Simulation summary

We ran rev-vdW-DF2 on the band of the bend of OH bonded to Ga and In (one mode per cell) at the reacting site before the step O-Si(SiCl3)Cl2* + H2O → O-Si(SiCl3)Cl(OH)* + HCl (earlier: Si2Cl6 binds at O-H and loses Cl as HCl; SiCl3 = trichlorosilyl) on amorphous InGaZnO4 with 6.9 OH per nm² (1.2 nm² cell) (remark: such values missed their lab check in r2SCAN+rVV10; one small patch, and a learned potential made the glass) and found that its harmonic vibrational frequency is 959 cm-1. When the band of the symmetric Si-C stretch of CH3 bonded to Si (one mode per cell) at the reacting site before the step O-SiMe3* + TiCl4 → O-TiCl3* + SiMe3Cl (earlier: SiMe3(NMe2) binds at O-H and loses NMe2 as HNMe2) on hydroxylated α-Al2O3(0001), with 15.3 bridging OH per nm² (1.4 nm² cell) is calculated with PBEsol (remark: such values missed their lab check in r2SCAN+rVV10), the harmonic vibrational frequency is 622 cm-1. When the $\mathrm{V_{S}}$–$\mathrm{H_{i}}$ pair in 2H-MoS$_2$ (2H polytype, at the measured lattice, charge -1, C3v symmetry, local vibrational mode: the 2nd highest of 2, 2-fold degenerate) is calculated with RPBE, the harmonic frequency is 567 cm-1. We ran rev-vdW-DF2 on the band of the bend of OH bonded to Si and Zn (one mode per cell) at the reacting site after the step Zn-O-H* + Hf(NMe2)4 → Zn-O-Hf(NMe2)3* + HNMe2 (earlier: ZnMe2 binds at O-H and loses Me as CH4, then H2O replaces the grafted group's Me with OH, releasing CH4) on Q³ α-cristobalite SiO$_2$(101) surface (4.9 SiOH nm⁻²) (cell area 1.6 nm²) (remark: such values missed their lab check in r2SCAN+rVV10; the product may have lower forms) and found that its harmonic vibrational frequency is 1043 cm-1. We ran rev-vdW-DF2 on the band of the antisymmetric deformation of CH3 bonded to C (4 modes per cell) at the reacting site after the step ZnEt2 → ZnEt* + Et* on clean (111) surface of iridium (cell area 1.0 nm²) (remark: such values missed their lab check in r2SCAN+rVV10; the product may have lower forms) and found that its intensity-weighted average harmonic wavenumber is 1415 cm-1. When the $\mathrm{Fe_{Ga}}$–$\mathrm{Si_{Ga}}$ pair in wurtzite GaN (space group P6$_3$mc, No. 186) (charge 0, C1 symmetry, local vibrational mode: the 3rd highest of 8, mainly a stretch of N-Si) is calculated with r2SCAN (remark: may lie within the host's longitudinal optical band), the harmonic frequency is 767 cm-1, the harmonic frequency with the defect's ²⁸Si replaced by ³⁰Si is 765 cm-1 and the ν̃_harm (¹⁴N → ¹⁵N at an N 1.79 Å from the defect Si) is 752 cm-1. We ran RPBE at r2SCAN's lattice on P on In's site next to P on In's site in zinc-blende InP (space group F-43m) (charge -2, C1 symmetry, local vibrational mode: the 2nd highest of 10 found about its light atoms) (remark: further local modes may be missing) and found that its harmonic wavenumber for a supercell of 64 lattice sites with single-k-point sampling is 451 cm-1. We ran r2SCAN+rVV10 on the band of the rock of CH3 bonded to Si (the lower in wavenumber of 2 such; 3 modes per cell) at the reacting site after the step SiMe3(NMe2) → SiMe3* + NMe2* on clean (100) surface of copper (cell area 1.0 nm²) (remark: such values missed their lab check in r2SCAN+rVV10; the product may have lower forms) and found that its intensity-weighted average harmonic wavenumber is 707 cm-1 and its harmonic frequency of the deuterated isotopologue (D replacing H) is 519 cm-1.